First-principles data

formula & symmetry & system & theory & E_strain [meV/atom] & axial stress under uniaxial loading (tensile positive) [GPa] \\
\hline
Zn6WTeN8 & Pm & +2.4% uniaxial strain along [001], other dimensions held & DFT-PBEsol & 5.140 & 5.711 \\